First-principles data

## rhombohedral TiZnEu₂O₆ (space group R3, No. 146), U: 5, valence: 3
r²SCAN+U, with Eu³⁺ and U = 5 eV results
r2SCAN+U energy of the highest occupied 4f state: -4.0 eV
energy position of the first unoccupied 4f state from r²SCAN+U: 1.8 eV

## orthorhombic CaN₆ (space group Fddd, No. 70)
DFT-PBE results
mass density: 2.14 g/cc
E_hull (compound itself excluded from the hull): 86 meV/atom
cohesive energy E_c: 4.92 eV/atom
lab value: density = 2.2 g/cm³

## VSb2 (space group Pnnm), double counting: fixed, kelvin: 600
PBEsol+DMFT at 600 K with a fixed double counting, paramagnetic results
DMFT gap in the paramagnetic phase: 0.0 eV
largest persistent on-site moment along one axis in the paramagnetic DMFT solution: 2.6 μ_B
largest DMFT instantaneous local moment m_inst along the spin quantisation axis: 2.95 μ_B

## cubic FeCuCs₂F₆ (space group Fm3̄m, No. 225)
r²SCAN+U results
max. atomic moment: 4.03 μ_B
saturation magnetisation μ_0M_s: 0.00 T
energy gain of the FM state over the most stable alternative spin configuration: -8.9 meV per magnetic atom